We ran r2SCAN+rVV10//rev-vdW-DF2 on RhSi(001) in Pnma, #62 (outer planes as cut: Si/Rh/Rh/Si at depths of 0.0/0.9/1.5/2.5 Å, axes: 5.6 × 3.1 × 6.4 Å) (remark: not checked against measurements) and found that its electron work function is 4.86 eV.
We ran r²SCAN on an In atom (bonded to 4 O; to 5 O without the defect; 2.36 Å from the defect) at an O vacancy holding one H (charge -1; as H on metal; the missing O was bonded to 2 In and 2 Ga; nearest metals Ga at 2.1 Å, In at 2.4 Å, Ga at 2.4 Å, In at 2.8 Å and In at 3.2 Å) in a-InGaZnO<sub>4</sub> (cooling rate 270 K/ps) (remark: not checked against measurements; a learned potential made the glass; it may ionize in a larger cell; metals trap two of the electrons, and in HSE06 such forms are almost never as stable as charge +1; includes a lasting rearrangement of the glass; without the cell's charged background, about 0.2 eV higher per unit of positive charge; with the core hole its sign may differ) and found that its In 1s binding energy shift in the initial-state approximation, relative to the In mean in the pristine film is 0.43 eV and its initial-state contribution to the In 1s binding energy shift, referenced to the same atom with no defect present is 0.24 eV.